DFT results

Calculations on the (110) surface plane of Ca1 Mo1 O4 (I4_1/amd) (film thickness 10.4 Å) with DFT-r2SCAN yield a surface energy of 0.58 J/m2. Calculations on the neutral As(Ti) defect (5-fold site) in As2 Sc1 Ti3 (I4mm) (30-atom supercell, referenced to the pure elements) with DFT-PBEsol yield a defect formation energy of 2.62 eV. Calculations on Co8 Fe3 Ni2 Ru3 (Fmm2) with SevenNet-l3i5 (machine-learned potential) (remark: doubtful: the cell and its end members may not have kept one structure) yield an energy of mixing from Co4Fe3Ni and Co4Ru3Ni in the P-4m2 structure of 13.18 meV/atom. Calculations on the (110) surface of LaSc5Zn4 (P4/mmm) (9.4 Å film) with BEEF-vdW yield a work function of 3.69 eV.